DFT results

We ran r2SCAN on Nb2Te3 in P21/m and found that its volume per atom is 25.3 Å³/atom. We ran MACE-MPA-0 (machine-learned potential) on NbRuCo in P63/mmc and found that its volume per atom is 14.1 Å³/atom. When Y4SnSbSe2 in P2/m is calculated with r2SCAN+SOC, the volume per atom is 27.2 Å³/atom. We ran HSE06 on La3LuO6 in Cm and found that its volume per atom is 15.5 Å³/atom.